[r²SCAN+rVV10] Si₂₇C₁₈O₄₅H₅₄ supercell representing low-k OSG (SiCOH) with 2 terminal methyls per 3 Si, reaction Si-CH3 + HF → Si-F + CH4 of one molecule with one Si-CH3 bond, at one 1.83 Å bond picked as typical, with the attacked Si bonded to 3 O and 1 C, and the leaving C to 3 H and 1 Si at angles of 110°, 110° and 113° to the bond, with the molecule beside it, before it reacts (remark: the glass is a bond-switching model): Bader charge of the attacked Si = 3.16 e, Bader charge of the leaving C = -0.77 e, Bader charge of the molecule's F = -0.82 e, Bader charge of the transferred H = 0.77 e
[PBE0-D3(BJ)//ωB97X-D3(BJ)] the gas-phase silylation TaCl5 + Si2H6 → Ta(SiH3)Cl4 + SiH3Cl (remark: not checked against measurements): reaction enthalpy at 298 K = 34.2 kJ/mol
[r²SCAN+rVV10] bare (110) face of tungsten, MoF6 adsorbed on a full inhibitor layer of pyridine (bound by pyridine → C5H4N* + ½ H2; 4.7 per nm²), 1.48 nm² cell (remark: not checked against measurements; the adsorbed precursor is ionized, so this holds only at about one per cell): molecular adsorption energy (negative if bound) = -2.16 eV
[DFT-HSE06] β-N₄Si₃, Ti at an interstitial site, net spin 2 μB at charge +2 and 3 μB at charge +1: mass-weighted displacement ΔQ between the charge states (+2/+1) = 0.65 amu^½ Å, largest displacement of an atom between the charge states (+2/+1) = 0.04 Å